| Crystal | Symmetry | Functional | Result |
|---|---|---|---|
| Ga₄PdCoSc₂ | Amm2 | DFT (r2SCAN) | total magnetic moment per atom 0.00 μB/atom |
| La2Zn5Ge | Cmcm | DFT (r2SCAN) | minimum zinc–germanium bond distance d_min 2.52 angstrom; shortest Zn–Zn bond length 2.52 angstrom; minimum lanthanum–zinc bond distance d_min 3.14 angstrom |
| Al₃InLa | Imma | DFT (r2SCAN) | La 5d partial density of states at the Fermi level per eV per La atom 0.39; La 4f partial density of states at the Fermi level per eV per La atom 0.12; In 5s partial density of states at the Fermi level per eV per In atom 0.057; In 5p partial density of states at the Fermi level per eV per In atom 0.28; Al 3p partial density of states at the Fermi level per eV per Al atom 0.20 |
| C₃H₅LiO₄ | P2₁/c | r2SCAN+rVV10 | modulus of rigidity (G) 8.4 GPa; Young's modulus of elasticity 21.9 GPa; Poisson's ratio 0.31; density 1.58 g/cm³; K 11.8 GPa; elastic anisotropy index Aᵁ 4.4 |
| Ca3Co2O7 | Cmc21 | r2SCAN+U | total magnetic moment per atom 0.00 μB/atom |
| KAgMnI4 | I-4 | hybrid DFT (HSE06) | largest sphere-integrated Mn moment magnitude 4.57 Bohr magnetons |
| Nb₅TiSb₂ | P-4m2 | DFT (r2SCAN) | bare intraband plasma frequency ħω_p 2.79 eV; lowest of the three principal unscreened plasma energies 2.68 eV; lowest plasmon frequency 19.92 eV; fraction of incident sunlight absorbed by an opaque specimen 40 %; T_lum (film thickness 10 nm) 16 %; hyperbolic spectral bandwidth Δ(ħω) 0.00 eV |
| C₂₂H₂₄N₄O₈ | P-1 | r2SCAN+rVV10 | hole effective mass at 2° from [1−1−1] 5.8 m₀; hole mass 20° off the bc-plane normal 24 m₀ |